Calculated properties

Q: What does DFT (PBE) give for a neutral Se vacancy in a sheet of GeSe2 (36-atom cell)?
A: The work function φ is 5.1 eV.

Task: estimate the PET-OMat-S (machine-learned potential) result for YHf [C2/m].
Answer: atomic volume 27 A^3/atom

Q: What does r2SCAN+D3(BJ) give for the (010) surface of La3LuO6 [Cm] (7.7 Å film)?
A: The E_vac − E_CBM is 1.0 eV.

Q: What does PBE+U give for a two-dimensional (2D) nanosheet of CdMnBr₂Cl₂ (remark: doubtful)?
A: The CBM effective mass is 0.52 m0.

Q: What does r2SCAN+rVV10 give for a neutral vacant N site (site 3 of 4) in Nb₄WCN₄ [P3m1] (40-site supercell)?
A: The N(E) within ~0.4 eV of E_F is 0.306 states/eV per atom.

Task: estimate the DFT (PBE) result for TiBrCl [P4/nmm].
Answer: highest spin magnetic moment among all atomic sites 1.636 μB

Task: estimate the r2SCAN meta-GGA result for the (010) surface of Ga3AlPAs3 [Cm] (9.9 Å film).
Answer: surface energy 0.8 J/m2

Task: estimate the PBE+D3(BJ) result for a two-dimensional (2D) nanosheet of ordered Zr₀.₅Ti₀.₅Se₁.₅Te₀.₅ [Pm] (layer count 2).
Answer: average nearest-neighbor distance 2.621 Å, vertical distance between the top and bottom atoms 9.725 Å and average spacing between neighboring layers 6.211 Å

Task: estimate the PBEsol+U result for the (110) surface of MgZnO2 [P4/mmm] (6.4 Å film).
Answer: E_vac − E_CBM 3.4 eV

Q: What does DFT (PBEsol) give for ordered In₀.₄Ga₀.₂Al₀.₄As₀.₂Sb₀.₈ [C2]?
A: The calculated bandgap is 0.2 eV.

Task: estimate the DFT (PBE) result for a Ti-for-Ta substitution in Ta₂NbGe₆ [C222] (substitution level 1/8).
Answer: substitution energy E_sub -0.7 eV

Task: estimate the DFT-LDA result for the (100) surface of GeTiO₄ [P4̄2₁m] (d_slab = 6.8 Å).
Answer: E_vac − E_CBM 6.0 eV

Task: estimate the PBEsol+D3(BJ) result for Ba3Sr3Pb2O2 [P-4m2].
Answer: calculated highest occupied to lowest unoccupied eigenvalue gap 0.000 eV

Task: estimate the DFT (PBE) result for the (110) surface of ZrPtSi [F-43m] (6.5 Å film).
Answer: work function φ 3.9 eV

Task: estimate the r2SCAN meta-GGA result for a sheet of alpha-MoO3 [Pnma] (2 layers).
Answer: VBM depth below vacuum 8.8 eV
Experiment gives MoO3 (Pnma) an ionisation energy of 9.5 eV.

Q: What does DFT (PBE) give for the (010) surface of ZrTiN2O [Cc] (10.8 Å film)?
A: The VBM depth below vacuum is 5.7 eV.

Task: estimate the DFT (PBEsol) result for HfW₂VO₈ [Pmm2] (remark: doubtful).
Answer: atomic volume 17 A^3/atom

Task: estimate the DFT (PBEsol) result for the (001) surface of rock-salt LiBr [Fm-3m] (16.2 Å film).
Answer: VBM depth below vacuum 6.6 eV

Q: What does HSE06@PBE give for a Ge-for-Al substitution (site 1 of 3) in LuAl₃O₆ [R3] (substitution level 1/12)?
A: The calculated largest energy gap near the Fermi level is 3.433 eV, the calculated highest occupied to lowest unoccupied eigenvalue gap is 1.374 eV, the net magnetic moment of the simulation cell (spin only) is 1 μB and the highest spin magnetic moment among all atomic sites is 0.248 μB.

Q: What does DFT (PBEsol) give for a neutral Ni-on-Co antisite in Fe2CoNi [P4/mmm] (32-atom cell, from the pure elements)?
A: The E_form is 0.3 eV.

Task: estimate the SevenNet-l3i5 (machine-learned potential) result for a Bi-for-Sn substitution in ordered HfSn₀.₅Si₀.₅O₄ [I4̄m2] (substitution level 1/4).
Answer: substitution energy E_sub 2.8 eV

Q: What does AM05 give for ordered Sn₀.₃₇₅Ge₀.₁₂₅Si₀.₅C [R3m] (remark: doubtful: it includes the strain energy of another functional's geometry)?
A: The heat of formation is 0.3 eV atom⁻¹.

Task: estimate the rev-vdW-DF2 result for the (101̄0) surface of ordered Sn₀.₅Ge₀.₅ [P3̄m1] (d_slab = 3.7 Å, hydrogen termination).
Answer: E_vac − E_CBM 3.8 eV

Task: estimate the DFT-LDA result for a Bi-for-Se substitution in ordered W₀.₂₅Mo₀.₇₅S₁.₅Se₀.₅ [Pmm2] (substitution level 1/4) (remark: doubtful: it includes the strain energy of another functional's geometry).
Answer: substitution energy E_sub 2.2 eV